First-principles data

bixbyite indium oxide in Ia$\bar{3}$, Sc on the In site, C2-symmetric In site, charge +2, no free-carrier scattering, 1e20 defects/cm³, 300 K, relaxation-time approximation by r2SCAN + T-matrix and Boltzmann transport (remark: this method missed its lab check on dopants that give free carriers; the defect's scattering is probably a little low) → frequency below which phonons carry 50% of the heat 1.4 THz, cutoff phonon mean free path for 50% accumulation of κ$_{lat}$ 130 nm